## Al3BN4, sheet
DFT-PBE results
ionization energy: 5.35 eV

## 4H-Ge [P6_3/mmc, hexagonal], (0001) facet, 6.6-Å-thick slab passivated with hydrogen
DFT (LDA) results
ionization energy: 4.74 eV

## Al2CS [R3m, rhombohedral], (11-20) facet, film thickness 3.5 Å
DFT-r2SCAN results
ionization energy: 5.01 eV

## MgO2Zn [Cm, monoclinic], (010) facet, film thickness 4.9 Å
DFT-PBEsol results
ionization energy: 5.65 eV

## O3Sc2, film with its surfaces parallel to the (0001) planes, roughly 7 angstroms thick
WC results
ionization energy: 8.43 eV

## Cd2SeTe [P3m1, trigonal], (11-20) facet, film thickness 4.4 Å
DFT-PBE results
ionization energy: 5.64 eV

## ScHgGaO4 [R3m], (11-20) surface, 6.7 Å film
DFT (LDA) results
ionization energy: 6.65 eV

## HfSSe [P2_1/m, monoclinic], 2D sheet, 3 layers thick
rSCAN results
ionization energy: 6.20 eV

## HfSe2 [P6_3/mmc, hexagonal], 2D sheet, 1 layer thick
PBE+D3(BJ) results
ionization energy: 6.34 eV

## Al2NP [P3m1, trigonal], (11-20) facet, film thickness 3.5 Å
DFT-PBE results
ionization energy: 5.73 eV

## InAlPSb [P3m1], (11-20) surface, 8.6 Å film
DFT-PBE results
ionization energy: 5.12 eV

## GeSi3 [P3m1, trigonal], (11-20) facet, 3.9-Å-thick slab passivated with hydrogen
DFT-PBEsol results
ionization energy: 5.56 eV